Calculated properties

When an yttrium-on-hafnium substitution (Y_Hf) in baddeleyite-type hafnium oxide (charge +1, spin 1, about C1 symmetry, nucleus: Hf with 7 O at 2.04 to 2.22 Å, 2.14 Å from the atom with the most spin) is calculated with r²SCAN on HSE06 geometries (remark: a lower, rearranged state exists; the isotropic part lacks core polarization), the A_iso(¹⁷⁷Hf) is -8.99 MHz and the axial part (A∥ − A_iso)/2 of the ¹⁷⁷Hf hyperfine tensor is -0.34 MHz.